Task: estimate the r2SCAN+U result for tetragonal Li3FeF5 (I41, #80) (remark: the magnetic order is undecided).
Answer: magnetic moment 0.44 Bohr magnetons per atom

Q: What does r²SCAN give for hexagonal BaCoN (P63/mmc, #194)?
A: The E(lowest non-FM order) − E(FM) is -336 meV per magnetic atom.

Task: estimate the r²SCAN result for tetragonal MnCr2N2 (I4/mmm, #139).
Answer: largest atomic magnetic moment 3.15 Bohr magnetons, Js 0.00 T and abs((N_↑ − N_↓)/(N_↑ + N_↓)) at EF 0.0 %

Task: estimate the r2SCAN+rVV10 result for orthorhombic UO2Cl (Pmma, #51).
Answer: atomic volume 20.7 A^3/atom

Task: estimate the r²SCAN result for rhombohedral La2CuAlO6 (R-3, #148).
Answer: formation energy -2.89 eV atom⁻¹

Q: What does r²SCAN give for orthorhombic SmPd3Tl5 (Amm2, #38)?
A: The atomic volume is 23.0 A^3/atom.

Q: What does r2SCAN+rVV10 give for rhombohedral Cs2RbAu3As2 (R-3m, #166)?
A: The mass per unit volume is 7.12 g/cm^3, the signed distance to the hull of all other phases (positive above) is 32 meV/atom and the cohesive energy per atom is 3.05 eV atom⁻¹.

Task: estimate the r²SCAN result for cubic Rh2BeGe (Fm-3m, #225).
Answer: mass per unit volume 9.77 g/cm^3, signed distance to the hull of all other phases (positive above) 52 meV/atom, cohesive energy per atom 5.23 eV atom⁻¹ and electronic density of states at the Fermi level N(EF) 0.28 per eV per atom

Task: estimate the r²SCAN result for MgIrGe (Pnma).
Answer: elastic shear modulus 49 GPa and tensile modulus 132 GPa

Task: estimate the r²SCAN result for trigonal SrAlPbH (P3m1, #156).
Answer: r2SCAN electronic dielectric constant 14.15

Task: estimate the PBE result for monoclinic SmCuTeSe (P21/c, #14).
Answer: mass per unit volume 7.27 g/cm^3

Q: What does PBE give for orthorhombic BeB2 (Cmcm, #63)?
A: The atomic volume is 7.7 A^3/atom.

Task: estimate the r²SCAN result for Mg3NiN (Pm-3m).
Answer: mass per unit volume 3.37 g/cm^3, cohesive energy per atom 3.16 eV atom⁻¹ and electronic density of states at the Fermi level N(EF) 0.399 per eV per atom

Q: What does r²SCAN give for cubic Co3Si (Fm-3m, #225)?
A: The incompressibility is 225 GPa.

Q: What does r²SCAN give for tetragonal TiAl2Ge (I-4m2, #119) (spin polarization neglected)?
A: The calculated E_gap is 0.00 eV.

Q: What does r2SCAN+U give for triclinic LiCoSO3F3 (P-1, #2)?
A: The mass per unit volume is 2.66 g/cm^3 and the signed distance to the hull of all other phases (positive above) is 67 meV/atom.

Q: What does r2SCAN+rVV10 give for tetragonal ordered In0.5Al0.5Se (I4/mcm, #140) (remark: the crystal is unstable)?
A: The reaction energy for release of solid selenium is 1.57 eV per Se atom.

Task: estimate the r²SCAN result for hexagonal K3CuO3 (P63/m, #176) (remark: the magnetic order is undecided).
Answer: magnetic moment 0.29 Bohr magnetons per atom

Q: What does r²SCAN give for orthorhombic ScB2C (Cmmm, #65)?
A: The magnetic moment is 0.00 Bohr magnetons per atom.

Q: What does HSE06 under pressure (with r2SCAN's cells and pressures) give for cubic TlRa2TaO6 (Fm-3m, #225)?
A: The HSE06 band gap volume deformation potential is -10.13 eV and the derivative of the minimum direct HSE06 bandgap with respect to ln V is -12.97 eV.

Q: What does PBE give for spinel NiFeAlO4 (Imma, #74)?
A: The magnetic moment is 0.43 Bohr magnetons per atom.
In the lab, NiFeAlO4 (spinel, Fd-3m) shows a saturation moment per atom of 0.06 μB (0 K, quenched from 1623 K).

Q: What does HSE06 give for tetragonal Cs2CuO2 (I4/mmm, #139)?
A: The calculated E_gap is 2.10 eV.

Q: What does PBE give for tetragonal ZnBeO2 (P41212, #92)?
A: The formation energy is -2.02 eV atom⁻¹.

Task: estimate the PBE result for trigonal La3Ir5Si (P-3m1, #164).
Answer: mass per unit volume 13.64 g/cm^3, cohesive energy per atom 6.77 eV atom⁻¹ and electronic density of states at the Fermi level N(EF) 0.73 per eV per atom